Simulation summary

- the reaction IrH(PF3)* → IrH* + PF3* on Ir(111): rev-vdW-DF2 (remark: an earlier saddle may be higher) breaking Ir-P bond distance at the TS 4.18 Å, imaginary frequency of the transition state (magnitude, rigid slab) 28 1/cm, q_Bader(ads) at the TS -0.05 e, ZPE correction to Ea,fwd -0.04 eV
- cleavage of Ir(PF3)2* into Ir(PF3)* and PF3* on IrSi(011) terminated by Si (axis convention b < a < c): rev-vdW-DF2 breaking Ir-P bond distance at the TS 2.37 Å, imaginary frequency of the transition state (magnitude, rigid slab) 57 1/cm, q_Bader(ads) at the TS -0.65 e, ZPE correction to Ea,fwd -0.03 eV